First-principles data

Compound  Space group  Case  Theory  Remark  Result
YNi2Ge2  I4/mmm  -  r2SCAN+SOC  not checked against measurements  product ρλ of resistivity and mean free path (constant mean free path, along a) 12.4 ×10⁻¹⁶ Ω m²; product ρλ of resistivity and mean free path (constant mean free path, along c) 9.49 ×10⁻¹⁶ Ω m²; product ρλ of resistivity and mean free path (constant mean free path, averaged over directions) 11.2 ×10⁻¹⁶ Ω m²
the gas-phase silylation IrH(CO)4 + Si2H6 → Ir(SiH3)(CO)4 + SiH4  -  -  ωB97X-D3(BJ)  -  reaction entropy at 298 K and 1 bar -15.1 J/(mol K); zero-point contribution to the reaction enthalpy -0.9 kJ/mol
non-crystalline In–Ga–Zn oxide with [In]:[Ga]:[Zn] = 4:1:1  -  O atom (bonded to 4 In; 3.93 Å from the defect) at an O vacancy holding one H (charge +1; as H on metal; the missing O was bonded to 1 In and 2 Ga; nearest metals Ga at 1.8 Å, In at 2.3 Å, Ga at 2.7 Å, In at 3.6 Å and In at 3.6 Å)  DFT-r2SCAN  such values missed their lab check; a learned potential made the glass  quadrupole coupling C_Q of ¹⁷O -1.77 MHz; field-gradient asymmetry η 0.20
α-quartz SiO2  P3221  substitutional Ga impurity at the Si site paired with a substitutional C impurity at the O site, charge 0, spin 1/2, about C1 symmetry, nucleus: Si with 4 O at 1.61 to 1.64 Å, 2.91 Å from the atom with the most spin  DD-PBE0 on HSE06 geometries  the isotropic part lacks core polarization  isotropic ²⁹Si hyperfine coupling a -13.7 MHz; axial ²⁹Si hyperfine coupling b (A∥ = a + 2b) -2.20 MHz
Si  -  interstitial F atom paired with an interstitial C atom, charge 0, spin 1/2, about Cs symmetry, nucleus: Si with 4 Si at 2.34 to 2.36 Å, 3.32 Å from the atom with the most spin, mean of 2 alike  DFT-HSE06  sensitive to the k-mesh; the isotropic part lacks core polarization  principal ²⁹Si hyperfine value (smallest in size) -23.6 MHz; principal ²⁹Si hyperfine value (middle in size) -24.3 MHz; principal ²⁹Si hyperfine value (largest in size) -36.6 MHz
a shorted capacitor of wurtzite Ga0.67Sc0.33N (0001) between N-ended MoN(0001) electrodes  -  8 cation planes thick, ordered alloy with zigzag chains of the rarer cation, NiAs-type MoN strained to fit the film, abrupt single-domain model  PBEsol on r2SCAN+rVV10 geometries  the same calculation in r2SCAN+rVV10 missed its lab check; an electrode reconstructed; includes any change in the interface's bonding  change in the electron barrier on polarization switching (pointing away from the electrode minus toward it) 0.22 eV
tetragonal (P42/nmc) phase of ZrO2 doped with Sr on 3.12% of cation sites, with 1.56% of the O sites vacant for charge compensation  -  on a (001) polar-phase template at -3% epitaxial strain, in its own energetically favored orientation, one Zr31SrO63 quasirandom configuration  DFT-r2SCAN  not checked against measurements  shortest edge of the pseudocubic cell 4.925 Å; middle edge of the pseudocubic cell 5.138 Å; longest edge of the pseudocubic cell 5.278 Å
amorphous Si3N4 with areal densities of 4.3 × 10¹⁴ NH2/cm² and 4.3 × 10¹⁴ NH/cm²  -  Ru atom (bonded to 4 O, and to N of the surface) of intact adsorbed RuO4, θ = 0.86 nm⁻²  r2SCAN+rVV10  one small patch, and a learned potential made the glass; the surface is metastable, as it has a lower form; a bond of the surface opens  shortest bond length Ru-O 1.70 Å; longest bond length Ru-O 1.96 Å; bond length Ru-N (to the surface) 2.36 Å; height above the adsorbate-free surface's top heavy atom 0.3 Å